Calculated properties

HSE06 hybrid DFT gives SrIr$_{5}$ (P6/mmm) a lowest zone-centre optic mode frequency (negative when imaginary) of -90.41 cm^-1.
HSE06 hybrid DFT gives Cu5Al (F-43m) a lowest zone-centre optic mode frequency (negative when imaginary) of -36.15 cm^-1.
PET-OMAD-S (machine-learned potential) predicts that IrPdO2 (R-3m) has a lowest zone-centre optic mode frequency (negative when imaginary) of 123.2 cm^-1.
SevenNet-0 (machine-learned potential) predicts that ZrMn$_{2}$O$_{6}$ (P$\bar{3}$1m) (lattice fixed to that of TiMn$_{2}$O$_{6}$) has a lowest zone-centre optic mode frequency (negative when imaginary) of 80.76 cm^-1.